Simulation summary

* 4H-silicon carbide, Ti-for-Si substitution adjacent to a Si antisite on the C site, 4H polytype, charge -1, spin 1/2, on the quasi-cubic site of C and the quasi-cubic site of Si, about Cs symmetry, nucleus: Si with 3 Si at 2.17 Å and 1 Ti at 2.35 Å, part of the defect, 2.35 Å from the atom with the most spin: HSE06 hybrid DFT net spin on the atom (in its Voronoi cell) 0.011 electrons, net s spin on the atom (in its PAW sphere) -0.003 electrons, net p spin on the atom (in its PAW sphere) -0.005 electrons, net d spin on the atom (in its PAW sphere) 0.006 electrons